Calculated properties

At the rev-vdW-DF2 level, the band of the Si-O stretch of OH bonded to Si (the lower in wavenumber of 2 such; 3 modes per cell) at the reacting site after the step Ge-O-H* + HfCl4 → Ge-O-HfCl3* + HCl (earlier: GeCl4 binds at O-H and loses Cl as HCl, then H2O replaces the grafted group's Cl with OH, releasing HCl (three times)) on low-cristobalite SiO2(101) (single-silanol coverage: 4.9 nm⁻²) (1.6 nm² cell) (remark: the product may have lower forms) shows an average bond length for the stretching mode of 1.639 angstrom.